{"formula": "ordered Hf0.5Zr0.5O2", "sg": "No. 7", "case": "substitutional Ag impurity at the Hf site (Ag_Hf), total magnetic moment 1 μB for q = -2 and 0 μB for q = -3", "xc": "DD-r2SCAN", "mass-weighted displacement ΔQ between charge states -2 and -3 [amu^½ Å]": 2.03, "largest single-atom relaxation between charge states -2 and -3 [Å]": 0.17}
{"formula": "clean copper (100) surface", "case": "ordered monolayer of the carboxylic acid C13H10O2 (R-COOH → RCOO* + ½ H2, R = biphenyl-4-yl), surface density 3.94 molecules per nm², 2 in each cell", "xc": "rev-vdW-DF2", "average number of bonds to the surface [per molecule]": 3, "mean d(O_mol–Cu_surf) [Å]": 2.08}
{"formula": "reaction Ni(CH3CH(CH2)CH3)(tmeda)Cl* + H* → Ni(tmeda)Cl* + CH3CH(CH3)CH3* on Al-terminated NiAl(100)", "case": "tmeda: tetramethylethylenediamine", "xc": "r2SCAN+rVV10//rev-vdW-DF2", "remark": "this method puts whole depositions too far uphill", "reaction energy relative to isolated adsorbed species, without coadsorbate interactions [eV]": -2.73}
{"formula": "Zr at the coincidence interface of Ru(0001) with bcc Ta(110)", "case": "most stable site, one solute atom per 0.76 nm², matched at 6:5 surface cells, rotated by 19.5°, Ta strained by 0.2% and -1.8%", "xc": "r2SCAN", "remark": "an idealized interface, with no sites tried inside the Ta", "nearest Ru neighbor distance of the Zr solute [Å]": 2.66, "q_Bader of the Zr solute [e]": 1.58, "Voronoi volume of the Zr solute [Å^3]": 14.6}
{"formula": "outward migration of oxygen at the Al/Ir-terminated (110) surface of IrAl", "case": "adsorbed oxygen at 9.8 atoms per nm² (5 per cell), only the most loosely bound atom below the surface, moving from its most favorable site between 2.15 and 4.3 Å deep to the most favorable one at most 2.15 Å deep", "xc": "r2SCAN+rVV10 on rescaled rev-vdW-DF2 geometries", "remark": "not checked against measurements; a whole plane shifted sideways, so it may depend on the slab's size; metastable, as a structure with a displaced host atom lies lower; a lower minimum on the inner side makes the barrier from there higher; the saddle leads to a state with a displaced host atom; not the effective barrier, as the route passes a lower minimum that would trap the atom", "transition-state energy relative to the initial state, excluding zero-point energy [eV]": 0.71}
{"formula": "originally bare monoclinic HfO2(-111) on which O has been replaced by 2 Cl at 3.1 per nm²", "case": "recoil ejection of Hf from the surface, θ = 0° kick along the outward normal to Hf, anchored by 4 Hf-O and 2 Hf-Cl bonds, 2.33 Å below the highest atom, 1.31 nm² cell, 0 K", "xc": "r2SCAN", "mean hafnium-oxygen bond length to the surface before the kick [Å]": 2.03, "mean hafnium-chlorine bond length to the surface before the kick [Å]": 2.63, "Bader charge on the kicked Hf atom before the kick [e]": 2.54, "mean partial charge from Bader analysis on the chlorine attached to it before momentum transfer [e]": -0.68, "mean partial charge from Bader analysis on the oxygen attached to it before momentum transfer [e]": -1.29}
{"formula": "reaction ScCp2* + AlH(CH3)2Cl* → Sc(CH3)Cp2* + AlH(CH3)Cl* on Al/Sc-terminated Al3Sc(111)", "xc": "harmonic transition-state theory on r2SCAN+rVV10//rev-vdW-DF2", "remark": "the same calculation in rev-vdW-DF2 missed its lab check on barriers; an adsorbate's ring lies on the surface, and has nearly left its metal; only an estimate, as no saddle converged", "log10 of the reverse rate constant in s⁻¹ at 300 °C, per site at unit coverages": 5.1}
{"formula": "zinc-blende GaP", "sg": "F-43m", "case": "Cd on Ga's site next to a vacancy of P, charge -2, atom: Ga with 3 P at 2.41 to 2.51 Å and 1 Cd at 2.74 Å, 2.1 Å from the defect", "xc": "PBEsol ΔSCF on r2SCAN geometries", "remark": "such values missed their lab check, which had only other elements; one k-point can split like atoms by about 0.3 eV", "Ga 2p XPS chemical shift relative to the defect-free host [eV]": -1.19}